formula & system & theory & remark & d(Ru_ads–Si_surf), shortest [Å] & shortest Ru-Ru bond length at the adsorbate/surface interface [Å] & internal Ru-P bond length of the adsorbate [Å] & internal F-P bond length of the adsorbate [Å] \\
\hline
Ru/Si-terminated CsCl-type RuSi(110) precovered with 14.4 Si per nm², with Ru(PF$_{3}$) adsorbed & surface cell area 0.97 nm² & rev-vdW-DF2 & an adsorbed state may be short-lived & 2.35 & 3.04 & 2.18 & 1.58 \\